We ran r²SCAN+rVV10 on calcium polonide (CaPo) [Fm-3m] and found that its average net Bader charge per Ca atom is 1.45 e and its average net Bader charge per Po atom is -1.45 e.

We ran r2SCAN on YZnGa3 [C2] and found that its main component V_zz of the EFG tensor at Y is 2.74 ×10²¹ V/m², its electric field gradient asymmetry η at the yttrium nucleus is 0.20, its main component V_zz of the EFG tensor at Zn is -3.39 ×10²¹ V/m², its electric field gradient asymmetry η at the zinc nucleus is 0.43, its absolute value of eQV_zz/h at the zinc nucleus is 9.99 MHz and its highest ν_NQR(Zn) is 2.90 MHz.

When MgZn2S3 (magnesium zinc sulfide) [Cmc21] is calculated with HSE06, the calculated smallest direct band-gap energy E_g,dir is 3.83 eV and the calculated band gap in the presence of spin-orbit coupling is 3.81 eV.

We ran r²SCAN+U on Be3Mn4Ge3O12Se [P-43n] and found that its K_0 is 111 GPa.